## HfZrO4 (Pc), Si on Hf's site next to W on Hf's site, an ordered alloy, in its lowest form at each charge
DD-r2SCAN results
remark: not checked against measurements
relaxation volume of the defect with charge +1, electron chemical potential at the VBM: -2.9 Å3
relaxation volume in charge state +1 with the Fermi level at the conduction band minimum: -0.8 Å3

## Ru(C6H6)(tmm) adsorbed on Ru(0001) precovered with 7.5 CO per nm², 1.59 nm² cell, tmm: trimethylenemethane
RPBE//rev-vdW-DF2 results
remark: the same calculation in rev-vdW-DF2 missed its lab check on clean surfaces
adsorption energy E_ads (negative = bound): 1.26 eV
E_ads − E_ads(clean surface), positive if weaker: 1.07 eV

## Si2N2O on Si(001), N atom (bonded to 3 Si at 1.69 to 1.75 Å; 2.9 Å from the defect's centre; 3.6 Å into the amorphous Si2N2O from the interface) at an N vacancy (charge +1; 4.6 Å into the amorphous Si2N2O from the interface) in a stack
HSE06 ΔSCF results
remark: atoms' shifts narrowly missed their lab check; one small model of the interface
N 1s chemical shift from the average binding energy in the bulk-like region of the amorphous Si2N2O in the absence of the defect: 0.69 eV

## Ni(cyclo[CCHCHCHCH]) at the Al-terminated Ni2Al3(10-11) surface
RPBE//rev-vdW-DF2 results
remark: the same calculation in rev-vdW-DF2 missed its lab check
formation energy E_f with respect to solid nickel and gaseous CH4 and H2: 5.35 eV